## Sc4CoCu3 (space group P4/mmm)
PBEsol results
net moment: 0.0 μB/atom